When Sn incorporated on the Nb sublattice in monoclinic AlNbO4 [C2/m] (doped with 25% tin) is calculated with PBEsol, the calculated widest DOS gap near the Fermi level E_F is 3.378 eV and the calculated electronic gap between occupied and empty levels is 0.126 eV. When a neutral vacant W site in a sheet of WMoSeTe3 (36-atom supercell) is calculated with HISS, the calculated widest DOS gap near the Fermi level E_F is 0.347 eV.